First-principles data

With DFT (r2SCAN), we obtain for Co1 Cu1 Ir1 Ta1 (F-43m) a minimum Co–Cu interatomic distance of 2.61 Å, a minimum Ta–Co interatomic distance of 2.61 Å and a minimum Ta–Ir interatomic distance of 2.61 Å.